Calculated properties

The fluorine-oxygen complex with each atom occupying its own nickel vacancy in an off-centre position in NiAl (Pm-3m) (CsCl structure type, 108-site cell, pair separation 4.52 Å (site separation 4.96 Å), no common host neighbour, F with 2 Al neighbours, O with 4 Al and 1 Ni neighbours) was studied in RPBE on rescaled r²SCAN geometries (remark: not checked against measurements; may include binding to the vacancies beside the guests; the interaction reaches far, so further shells and periodic images may matter), where its binding energy (positive for attraction) equals 0.178 eV. Within HSE06 ΔSCF on r²SCAN+rVV10 geometries, an F atom (bonded to Si; accepting an H bond from O) of intact adsorbed SiF4 on monoclinic ZrO2(-111) hydroxylated to 4.5 bridged OH groups/nm² (adsorption density 0.75 nm⁻²) (remark: not checked against measurements; a bond of the surface opens) is found to have an EB(F 1s) − EB(F 1s, F bonded to Si in SiF4 gas) of -4.58 eV. An unsupported (111) film with a thickness of 3.1 nm, made of Cu (Fm-3m) (15 atomic layers thick, top surface covered by an ordered oxygen overlayer at 9 atoms nm⁻²) was studied in r²SCAN (remark: magnetic here, unlike the bulk, perhaps spuriously; functionals differ widely on its moments), where its N(EF) per atom of the conductor equals 0.304 states/(eV atom). the gas-phase reaction MoCp2 + Si(OOH)(OSiH3)3 → MoH(OOSi(OSiH3)3)Cp2 (second reactant: a molecular model of a hydroperoxide; surface modeled: silica) was studied in PW6B95-D3(BJ)//ωB97X-D3(BJ) (remark: not checked against measurements), where its enthalpic barrier at 298 K from infinitely separated reactants along the singlet reaction path equals -2.7 kJ/mol. Within TASK, C replacing O, with added H, close to the interface of the a-SiO2/a-InGaZnO4 heterostructure, model no. 2 (in the amorphous InGaZnO4, 3.7 Å away from interface 1) (remark: one site in one model; a metastable level in HSE06; the glass itself may hold the carrier; the passivant doesn't stay bonded at the defect; includes a wider rearrangement of the stack; an unsure charge correction; its depth differs with its charge; the same calculation in HSE06 missed its lab check) is found to have an ε(+7/+5) − E_VBM, a-InGaZnO4 of 1.95 eV and an ε(+5/+3) − E_VBM, a-InGaZnO4 of 1.85 eV. hydroxylated rutile-phase SnO2(110) with 4.7 and 4.7 nm⁻² of terminal and bridging OH respectively, after substituting Br for 2.3 nm⁻² of OH (simulation cell with a 1.29 nm² cross-section parallel to the surface) was studied in r²SCAN+rVV10 (remark: from a provisional projection; sensitive to the slab's thickness), where its mean Br-Sn ICOHP for added Br bonded to 1 Sn equals -4.31 eV and its mean Br-Sn bond order (ICOBI) for added Br bonded to 1 Sn equals 0.64. Within r²SCAN with HSE06 band edges, Ba on Ti's site in tetragonal PbTiO3 (P4mm) (with the pure elements as reservoirs) (remark: not converged with the cell's size; not checked against measurements) is found to have a formation energy for EF in the middle of the band gap of 4.74 eV and a thermodynamically stable charge state at EF = E_VBM + Eg/2 of -2 e. The reaction Al(CH3COO)2* + F* + CH3COOH(g) → Al(CH3COO)3* + HF(g) at a top Al atom (originally bonded to 5 F) on fivefold-coordinated site on the α-AlF3 (01-12) surface (simulation cell with a 1.92 nm² cross-section parallel to the surface) was studied in r²SCAN+rVV10 (remark: not checked against measurements; a state may be metastable), where its energy of reaction for ligand uptake equals 0.66 eV. one Sr atom on a substrate-free 1H-MoSe2 single layer with an isolated Se vacancy in the upper atomic plane of Se was studied in rev-vdW-DF2 on r²SCAN+rVV10 geometries (remark: the same calculation in r2SCAN+rVV10 missed its lab check), where its Eb at the lowest-energy site, relative to the free atom (positive = bound) equals 3.38 eV, its transition-state energy for penetration relative to the free atom equals 3.12 eV, its energy of the most strongly bound site measured from the adatom state on the pristine sheet equals -2.38 eV and its energy relative to an adatom on the pristine sheet at the transition state for passing through equals 4.12 eV. Within r²SCAN on HSE06 geometries, Co_i-Sn_Si in diamond cubic Si (Fd-3m) (charge +1, spin 1, about C2v symmetry, nucleus: Si with 3 Si at 2.34 to 2.37 Å, 1 Co at 2.49 Å and 1 Sn at 2.57 Å, 2.49 Å from the atom with the most spin, mean of 2 alike) is found to have a spin density integrated over the atom's Voronoi cell of 0.049 electrons. The band of the As-Si stretch of Si bonded to As and three C (one mode per cell) at the reacting site after the step SiMe3(NMe2) → SiMe3* + NMe2* on bare InAs(110) surface (cell covering 1.6 square nanometres) was studied in GGA-PBEsol (remark: the product may have lower forms), where its harmonic frequency ω equals 330 1/cm. A C atom (bonded to 3 H and N) of intact adsorbed HNEtMe on bare TiN(100) surface (adsorption density 0.86 nm⁻²) was studied in PBEsol ΔSCF on r²SCAN+rVV10 geometries (remark: not checked against measurements; the hole is probably overscreened in this small cell), where its core-level C 1s binding-energy shift (relative to C bonded to 3 H and N in gaseous HNEtMe, after adding the adsorbate-free surface's work function) equals -1.47 eV. Within PW6B95-D3(BJ) on a saddle from the learned potential OrbMol-v2, the gas-phase ligand exchange Pt(CH3)3Cp + Si2H6 → PtH(CH3)2Cp + CH3SiH2SiH3 (remark: not checked against measurements; DFT didn't confirm this saddle) is found to have a singlet TS electronic energy with respect to the isolated reactants of 148.0 kJ/mol. the surface reaction AlClF2* → AlClF* + F* on aluminum-terminated D023-ZrAl3(110) was studied in optB88-vdW//rev-vdW-DF2 (remark: the same calculation in rev-vdW-DF2 missed its lab check), where its activation energy (Ea) relative to the adsorbed reactant state equals 0.52 eV and its Ea,app (from the gas-phase reactant) equals -1.82 eV. extra O atom at an interstitial site near the amorphous ZrO2/amorphous Al2O3 interface (2.7 Å deep in amorphous ZrO2 measured from interface 1, +2 state with 1 Al and 1 O neighbours, -2 state with 3 Al neighbours, EF = E_VBM of a-ZrO2, relative to free O2 molecules) was studied in r²SCAN (remark: one site in one model; includes a wider rearrangement of the stack; not converged with the cell's size; its depth differs with its charge; not checked against measurements), where its E_form(q = -1) equals 2.08 eV and its E_form(q = -2) equals 2.81 eV. subsurface fluorine occupying an interstitial position in Si-terminated Mo3Si(110) (7 F adatoms per cell (10.3 nm⁻²), the most weakly bound one moved to its preferred site between 2.15 and 4.3 Å deep while the rest remain adsorbed) was studied in RPBE on rescaled rev-vdW-DF2 geometries (remark: the same calculation in rev-vdW-DF2 missed its lab check on pure metals; reference state: metastable, as a structure with another adatom moved lies lower), where its energy referenced to fluorine adsorbed on the surface equals 4.74 eV. Within r²SCAN on HSE06 geometries, Cd on Ga's site next to Ge on Ga's site in wurtzite GaN (P63mc) (charge +1, spin 1/2, about C1 symmetry, nucleus: Ge with 4 N at 1.83 to 1.89 Å, part of the defect, 3.92 Å from the atom with the most spin) is found to have an e²qQ/h of ⁷³Ge of 14.4 MHz and a spin density integrated over the atom's Voronoi cell of -0.001 electrons. a shorted metal-ferroelectric-metal structure of Pca2_1 Hf0.5Zr0.5O2(001) with Mo(110) as top and bottom electrodes (8 cation planes thick, ordered alloy, bcc Mo strained to fit the film, abrupt single-domain model, polarization relative to cubic fluorite, Ta replacing the metal in the top electrode's first plane, P pointing toward the top interface) was studied in r²SCAN+rVV10 (remark: not checked against measurements), where its out-of-plane polarization at the film center normalized to the bulk value equals 94 %. Within r²SCAN, a Zn atom (with a share of the trapped electrons; neighbours O at 2.03, 2.08 and 2.09 Å; nearest metal Ga at 2.50 Å; 1.66 Å from the defect) at an O vacancy holding one H (charge -1; as H on metal; the missing O was bonded to 2 Ga and 1 Zn; nearest metals Zn at 1.7 Å, Ga at 1.7 Å, Ga at 2.1 Å, Zn at 3.4 Å and Ga at 3.5 Å) in amorphous ternary oxide containing gallium and zinc in a mole ratio of 1 to 1 (remark: such values missed their lab check; a learned potential made the glass; metals trap two of the electrons) is found to have an electric quadrupole interaction constant C_Q(⁶⁷Zn) of -16.7 MHz and a η (EFG) of 0.42. bulk GaN (P63mc) in which aluminum occupies 6.25% of the gallium positions (impurity density 2.7×10²¹ cm⁻³) (without spin-orbit coupling, periodic arrangement of neutral dopant atoms, undoped bulk r2SCAN cell dimensions) was studied in LAK on r²SCAN geometries (remark: not checked against measurements), where its calculated band gap Eg of the undoped host equals 2.704 eV and its calculated Eg between filled and empty bands (doped supercell, sampled k-points) equals 2.801 eV. Within LAK on r²SCAN geometries, Ga_Mg-doped MgZnO2 (Pmc21) at 12.5% site fraction, 2.6×10²¹ Ga/cm³ (ordered alloy, periodic dopants in charge state q = 0, undoped lattice parameters from r2SCAN, w/o SOC) (remark: the same calculation in HSE06 missed its lab check) is found to have a calculated energy gap change due to doping, between the band edges of host character of -0.199 eV. Within ωB97M-V/C-PCM//B3LYP-D4, the cleavage of the Ge–O bond by HF in water for the Ge(OH)F2-OSiH3 cluster model of oxidized SiGe (3 additional explicit water molecules, 1 M etchant, associative mechanism) (remark: this method missed its lab check) is found to have a G_rel of the 4th TS (Ge–O bond-breaking step, 25 °C, separated reactants as reference) of 11.1 kJ/mol and a ΔG of the product complex vs. separated reactants (25 °C) of 3.8 kJ/mol. A C atom (bonded to 2 H, C and P) of intact adsorbed BuPO3H2 on amorphous SiO2 bearing 4.1 fluorine atoms per square nanometer (adsorption density 0.69 nm⁻²) was studied in HSE06 ΔSCF on r²SCAN+rVV10 geometries (remark: not checked against measurements; one small patch, and a learned potential made the glass; the surface is metastable, as it has a lower form), where its core-level C 1s binding-energy shift (relative to C bonded to 2 H, C and P in gaseous BuPO3H2) equals 0.94 eV. Within RPBE at r²SCAN's lattice, Si_Ga-Li_Ga in beta-Ga2O3 (C2/m) (charge -1, at a 4-fold site of Ga and a 6-fold site of Ga, C1 symmetry, local vibrational mode: the highest of 4, mainly a stretch of O-Si) (remark: its lab check passed, but had no case like this) is found to have a harmonic frequency ω of 950 1/cm. gaseous GaMe(OMe) (name: methoxo(methyl)gallium) was studied in binary-encounter-Bethe (BEB) theory on G0W0 levels//ωB97X-D3(BJ) (remark: not checked against measurements), where its Maxwellian EII rate coefficient at kT_e = 2 eV equals 4.5e-16 m³/s, its Maxwellian EII rate coefficient at kT_e = 3 eV equals 2.9e-15 m³/s, its Maxwellian EII rate coefficient at kT_e = 5 eV equals 1.7e-14 m³/s and its Maxwellian EII rate coefficient at kT_e = 10 eV equals 8.2e-14 m³/s. An O atom (neighbours Ga at 1.85 Å (which has 5 O), Zn at 2.15 Å (4 O), In at 2.23 Å (6 O), In at 2.25 Å (5 O); 2.44 Å from the defect) at an O vacancy (charge +2; the missing O was bonded to 2 In and 1 Ga; nearest metals Ga at 2.3 Å, In at 2.5 Å, Zn at 2.6 Å, In at 2.9 Å and Zn at 3.2 Å) in InGaZnO4 (amorphous, quench rate = 3 K/ps) (convolved with a 1 eV broadening function, energies calibrated on the observed peak of ZnO) was studied in r²SCAN with half a core hole (remark: not checked against measurements; a learned potential made the glass; includes a lasting rearrangement of the glass), where its maximum cross-section σ_max of the 1st of 4 O K-edge absorption peaks equals 1.35 Mb, its σ_peak (O K-edge, 2nd of 4 peaks) equals 0.73 Mb, its absolute height of the 3rd of 4 oxygen K-edge absorption peaks equals 0.62 Mb and its cross section at the 4th of 4 maxima in the O K-edge XANES equals 0.54 Mb. Zr-doped layered hexagonal AlN with charge-compensating cation vacancies (Zr on 6.25%, vacancies on 2.08% of cation sites), layers held flat (εxx = εyy = +1% referred to the wurtzite phase's (0001) plane, one SQS realization, Al44Zr3N48) was studied in GGA-PBEsol (remark: not checked against measurements), where its ΔE relative to the wurtzite film equals 226.8 meV per formula unit. Within r²SCAN+rVV10, N-covered Nb(110) at a coverage of 1.1 N atoms/nm², starting from the clean surface (simulation cell with a 0.92 nm² cross-section parallel to the surface) is found to have a no. of broken back bonds (whole cell) of 0. Within r²SCAN, vacancy-mediated Cd diffusion in TiSi2 (Fddd) (Si-site species + V_Si pair, cell setting a < b < c, chemical-potential range cut off by elemental precipitation or spontaneous vacancies, stability against other compounds not imposed) (remark: this method missed its lab check; diffusion in real samples may be far faster) is found to have an Ea for diffusion, equilibrium cv, Ti-rich of 2.09 eV and an Ea for diffusion, equilibrium cv, Si-rich of 2.88 eV. N_O-La_Zr in HfZrO4 (Pc) (polar orthorhombic phase, Hf and Zr in alternate (001) planes, charge +1, spin 1/2, on the O site with 2 Hf and 2 Zr at a mean 2.19 Å, about C1 symmetry, nucleus: Zr with 6 O at 1.97 to 2.25 Å and 1 N at 2.17 Å, 2.17 Å from the atom with the most spin) was studied in PBEsol on HSE06 geometries, where its spin density integrated over the atom's Voronoi cell equals -0.005 electrons. Within optB88-vdW//rev-vdW-DF2, atomic H adsorbed on Ru(10-15) precovered with 1.2 dmbd per nm² (1.69 nm² cell, dmbd: 2,3-dimethylbutadiene) (remark: the same calculation in rev-vdW-DF2 missed its lab check on clean surfaces) is found to have a formation energy w.r.t. H2 gas of -0.65 eV. An O atom (bonded to 4 In at 2.09 to 2.29 Å) in amorphous In-Ga oxide (In:Ga = 3:1) (defect-free, quenched sample 5) was studied in HSE06 on r²SCAN geometries (remark: such values missed their lab check; a learned potential made the glass), where its ¹⁷O quadrupolar coupling constant C_Q equals -1.54 MHz.